Task: estimate the PBEsol result for layered LiRhO2 (R-3m).
Answer: lattice parameter along the a axis 3.047 Å, c-axis lattice parameter 13.90 Å, calculated density 6.325 g/cm^3, ⟨d_NN⟩ 2.079 Å and average nearest-neighbor distance around Li (CN = 6) 2.166 Å
In the lab, it shows a = 3.02, c = 14.3 Å (CsCl2I type).